{"formula": "NbSi2", "sg": "P6222, hexagonal", "case": "freestanding (10-10) thin film (t = 1.2 nm), 17 atomic planes, both surfaces truncated at the Si plane 0.66 Å above the next Si plane, current in the [1-210] direction at 300 K", "xc": "PBEsol on rescaled r2SCAN geometries", "remark": "not checked against measurements", "width-normalized ballistic conductance [G₀/nm]": 3.33, "area-normalized ballistic conductance [×10¹⁵ S/m²]": 0.215, "per-area ballistic conductance ratio (G/A)/(G/A)_bulk": 0.598, "fraction of bulk conductivity at the same constant scattering time": 0.275}
{"formula": "hydroxylated monoclinic ZrO2(-111) surface (4.5 bridging OH/nm²)", "case": "Cl atom (bonded to Ti; one of 2 alike) of intact adsorbed TiCl4, surface concentration Γ = 0.75 nm⁻²", "xc": "HSE06 ΔSCF on r2SCAN+rVV10 geometries", "remark": "its lab check passed, but had no case like this; a bond of the surface opens", "Cl 2p3/2 binding energy (referenced to the vacuum level of the adsorbate-free surface, calibrated to one measured line) [eV]": 202.90}
{"formula": "beta-SiC", "case": "complex of a C antisite on the Si site and a C antisite on the Si site, 3C polytype, charge +2, Cs symmetry, atom: the defect's C with the shorter distance to its nearest C, with 3 C as neighbours", "xc": "DFT (r2SCAN)", "remark": "the structure may be metastable in r2SCAN", "highest single-atom vibrational wavenumber with all other atoms frozen [1/cm]": 895, "Einstein wavenumber along the intermediate principal axis (all other atoms fixed) [1/cm]": 743, "ν̃_E (softest axis, all other atoms fixed) [1/cm]": 457}
{"formula": "m-HfO2(001), bare and reconstructed, then with O replaced by 2 F at 2.8 per nm²", "case": "recoil ejection of Hf from the surface, kick along the outward normal to the Hf atom, which has 4 Hf-O and 2 Hf-F bonds to the surface and lies 1.21 Å below the highest atom, 1.06 nm² cell at 0 K, one trajectory after a recoil of 17.24 eV, the departing fragment being the kicked atoms with any ligands that hung on them, less any that have broken away", "xc": "r2SCAN molecular dynamics", "normal-component kinetic energy of the leaving fragment at 13.74 fs [eV]": 14.63, "normal-component kinetic energy of the leaving fragment at 25.52 fs [eV]": 11.81, "normal-component kinetic energy of the leaving fragment at 41.54 fs [eV]": 8.58, "normal-component kinetic energy of the leaving fragment at 58.96 fs [eV]": 6.00, "normal-component kinetic energy of the leaving fragment at 79.94 fs [eV]": 3.45, "normal-component kinetic energy of the leaving fragment at 109.33 fs [eV]": 2.76}
{"formula": "α-quartz SiO2", "sg": "P3221, trigonal", "case": "complex of S replacing O and a Si vacancy, charge +1, spin 1/2, about C1 symmetry, nucleus: O with 1 Si at 1.59 Å, 2.07 Å from the atom with the most spin", "xc": "hybrid DFT (HSE06)", "remark": "this charge is never the stable one", "¹⁷O A-tensor eigenvalue of smallest magnitude [MHz]": -60.0, "intermediate-magnitude principal value of the ¹⁷O hyperfine tensor [MHz]": -60.8, "¹⁷O HFC principal value Aii (greatest in magnitude) [MHz]": -205, "core correction A1c to the ¹⁷O Fermi-contact hyperfine coupling [MHz]": 39.8}
{"formula": "reaction Co(iPr-dad)2* → Co(iPr-dad)* + iPr-dad* on Co/Si-terminated CoSi(100) precovered with 2.6 CH3 per nm²", "case": "1.56 nm² cell, iPr-dad: 1,4-diisopropyl-1,4-diazabutadiene", "xc": "harmonic transition-state theory on RPBE//rev-vdW-DF2", "remark": "any barrier to entering the layer is left out; no saddle, and the path may rise further; may be too fast, as any rise to the separated fragments isn't counted", "log10 of the reactive sticking coefficient at 300 °C, neglecting site blocking by the layer": -36.6}
{"formula": "MgO", "case": "Sn replacing Mg, net spin moment: 0 μB for charge +2, 1 μB for charge +1", "xc": "HISS", "remark": "one charge is never the lowest (negative U); such values missed their lab check", "ΔE_rel at q = +2, initial geometry q = +1 [eV]": 1.85, "dimensionless Huang–Rhys coupling constant S for the defect relaxing in charge state +2 from its charge +1 geometry": 22, "effective phonon energy at charge +2, +2/+1 configuration coordinate [meV]": 83, "ΔE_rel at q = +1, initial geometry q = +2 [eV]": 1.69, "dimensionless Huang–Rhys coupling constant S for the defect relaxing in charge state +1 from its charge +2 geometry": 21, "effective phonon energy at charge +1, +2/+1 configuration coordinate [meV]": 78}
{"formula": "gaseous RuCpH(CO)2", "case": "name: dicarbonyl(cyclopentadienyl)hydridoruthenium", "xc": "G0W0@ωB97X-D3(BJ)//ωB97X-D3(BJ)", "remark": "not checked against measurements", "binding energy of occupied level 1, counted from the highest, with levels of like energy grouped [eV]": 8.4, "binding energy of occupied level 2, counted from the highest, with levels of like energy grouped [eV]": 8.8, "binding energy of occupied level 3, counted from the highest, with levels of like energy grouped [eV]": 9.4, "binding energy of occupied level 4, counted from the highest, with levels of like energy grouped [eV]": 10.1, "binding energy of occupied level 5, counted from the highest, with levels of like energy grouped [eV]": 10.2, "binding energy of occupied level 6, counted from the highest, with levels of like energy grouped [eV]": 11.4}
{"formula": "Cu", "sg": "Fm-3m, cubic", "case": "Ni_Cu–S_Cu defect pair, 4.40 Å pair in a 108-site cell, parent sites 4.37 Å apart, 2 host atoms common to both first shells", "xc": "DFT (r2SCAN)", "remark": "this method missed its lab check on indium's pairs in Cu and Ag", "Eb (positive if bound) [eV]": 0.009}
{"formula": "aqueous etching of the Si-C bond of Si(OH)2F-CH2SiH3, a cluster model of SiC or SiCO, by a pair of HF molecules", "case": "microsolvated by 3 additional H2O, c(preassociated etchant) = 1 mol/L, competing associative path, not the lowest path found", "xc": "r2SCAN-D4/SMD//B3LYP-D4", "remark": "this method missed its lab check", "largest free energy barrier at 25 °C measured from the reactants or any preceding minimum [kJ/mol]": 134.3}
{"formula": "cubic Sc2O3", "case": "complex of an O vacancy and a H interstitial defect, charge +1, atom: Sc with 5 O at 2.04 to 2.14 Å and 1 H at 2.17 Å, 2.2 Å from the defect", "xc": "PBEsol ΔSCF on r2SCAN geometries", "remark": "such values missed their lab check, which had only other elements; the H fills the vacancy", "scandium 2p core-electron binding energy minus its value at the same site in the defect-free lattice [eV]": 0.23, "Sc 2p core-level binding energy shift relative to the average over Sc sites in the perfect crystal [eV]": 0.21}
{"formula": "reaction of Ge(SiH3)3–OH (model compound for SiGe) with HF and the H3O⁺ ion that cleaves the Ge–O linkage in water", "case": "1 M pre-complexed etchant, +3 explicit H2O, associative route", "xc": "ωB97M-V/SMD//B3LYP-D4", "remark": "this method missed its lab check; in ωB97M-V/SMD it lies below a neighboring minimum, so is no barrier from that side", "Gibbs free energy of the second transition state (H transfer) relative to the separated reactants at 25 °C [kJ/mol]": 4.1}